First-principles data

* Ni3Si (Pm-3m), Nb hopping between interstitial positions: RPBE on r2SCAN geometries (remark: not checked against measurements; a lower, disordered structure isn't counted) migration energy for three-dimensional diffusion 1.73 eV, highest saddle-point energy along the Nb diffusion path relative to bulk Nb 5.29 eV
* regular Si atom (as a self-trapping site) near the interface of SiO2 on Si(001) (model 2), a-SiO2 side, 4.9 Å from interface 2, site with 4 O nearest neighbors: HISS (remark: one site in one model; shallow levels aren't counted) stable charge state throughout the Si band gap 0.00 e
* unfunctionalized ZrN(100), ordered monolayer of the amine C4H11N (R-NH2 → RNH2*, R = butyl), 3.82 molecules/nm², 2 per cell: rev-vdW-DF2 (remark: this kind of calculation missed its lab check; such tilts were far too large) avg. tail tilt vs. surface normal 56.5 deg
* gaseous Ir(CO)(PH3), name: carbonyl(phosphine)iridium: G0W0@ωB97X-D3(BJ)//ωB97X-D3(BJ) (remark: not checked against measurements) IE of occupied level 7, numbered from the top with degenerate levels merged 9.0 eV, IE of occupied level 8, numbered from the top with degenerate levels merged 12.0 eV, IE of occupied level 9, numbered from the top with degenerate levels merged 14.8 eV, IE of occupied level 10, numbered from the top with degenerate levels merged 15.4 eV, IE of occupied level 11, numbered from the top with degenerate levels merged 15.8 eV, IE of occupied level 12, numbered from the top with degenerate levels merged 18.6 eV
* regular Al-O bond near the interface of Al2O3 on cation-terminated In0.5Ga0.5As(001), 1.3 Å into the amorphous Al2O3 from interface 1, the upper cation-terminated (001) face of In0.5Ga0.5As against Al2O3, total charge 0, reaction: among the atoms of Al-O + HCl, a step that breaks In-Cl, O-Al, Al-O and O-H and forms As-In, O-H, Al-O and Al-Cl: HSE06 (remark: one path at one site in one model; an end point may not be fully relaxed; not checked against measurements) EIS relative to neutral site + HCl(g) -0.41 eV, final-state energy on the reaction path, measured from the unreacted neutral site and isolated HCl 1.13 eV
* HfZrO4 (Pc), Sc on Hf's site next to interstitial H, polar orthorhombic phase, Hf and Zr in alternate (001) planes, charge -1, spin 1/2, about C1 symmetry, nucleus: Zr with 7 O at 2.05 to 2.25 Å, 3.54 Å from the atom with the most spin: DD-PBE0 on HSE06 geometries (remark: hardly checked against measurements for such a metal; this charge is never the stable one; much of the isotropic part may be the PAW potential's error; the isotropic part is numerically unsure by about 3 MHz; the orbital term is left out, and may be large; the isotropic part lacks core polarization) ⁹¹Zr Fermi contact term A_iso -13.3 MHz
* H/Si0.5Ge0.5(100)-(2×1) at a coverage of one H on each dimer atom, etch step (*Ge)2(*GeH)SiH + H2O2(g) → (*Ge)(*GeH)SiH(OH) + *Ge(OH) (H2O2 breaking the Si-Ge back bond), site: Si, initial bonds: H 1.49 Å, Ge 2.38 Å, Ge 2.39 Å, Ge 2.45 Å, bond broken: 2.39 Å, cell area: 1.22 nm²: r2SCAN+rVV10 (remark: one random arrangement of the alloy) change in perpendicular dipole moment per cell from the starting surface to the end of the step (positive towards the vacuum, any evolved gas removed) 0.06 e Å
* Ni (Fm-3m), freestanding [100]-oriented nanowire, 0.73 nm in diameter,, 14 atoms in one repeat length: RPBE on rescaled PBEsol geometries (remark: a lower magnetic state may have been missed) density of states at the Fermi level 1.83 states/(eV atom)
* GaInO4Zn (P2/m), substitutional Hf on the In site next to F in an interstitial position, cations ordered, In site, first shell of 6 O with mean distance 2.19 Å, m_tot = 1 μB at q = +1 and 0 μB at q = 0, metastable (not lowest-energy) state at q = 0: r2SCAN + one-dimensional multiphonon theory with HSE06 coupling (remark: other routes probably dominate; such values missed their lab check badly, and real capture can be far faster) σn(T = 300 K) for direct multiphonon capture of an electron at a defect of charge +1 3.3e-16 cm²
* F-terminated m-ZrO2(-111) (18.0 F nm⁻²), ligand transfer F* + SiCl(CH3)3 → Cl* + SiF(CH3)3, which hands Cl to a top Zr atom (originally bonded to 5 F and 3 O), surface area of 1.33 nm² per cell: rev-vdW-DF2//r2SCAN+rVV10 (remark: not checked against measurements; other bonds change too; the product has a lower form; the starting site has a lower form; the surface is metastable, as it has a lower form) ΔE (separated reactants → separated products) 0.82 eV, energy of the desorbed gaseous product relative to its adsorbed state 1.19 eV
* amorphous SiO2 surface at a coverage of 4.1 F atoms per nm², C atom (bonded to 2 H, N and C; C-N 1.46 Å, C-C 1.52 Å; one of 7 alike) of intact adsorbed Hf(NEt2)4, at a coverage of 0.69/nm²: r2SCAN ΔSCF on r2SCAN+rVV10 geometries (remark: not checked against measurements; one small patch, and a learned potential made the glass; the surface is metastable, as it has a lower form) core-level C 1s binding-energy shift (relative to C bonded to 2 H, N and C in gaseous Hf(NEt2)4, a mean over 8 such atoms) 0.47 eV, initial-state part of the C 1s shift (relative to C bonded to 2 H, N and C in gaseous Hf(NEt2)4, a mean over 8 such atoms) 1.01 eV, final-state (screening) part of the C 1s shift (relative to C bonded to 2 H, N and C in gaseous Hf(NEt2)4, a mean over 8 such atoms) -0.54 eV
* gas-phase DEA reaction AuCl(PF3) + e⁻ → Au(PF3) + Cl⁻: CCSD(T)//ωB97X-D3(BJ) (remark: not checked against measurements) 0 K thermochemical limit for the reaction 0.97 eV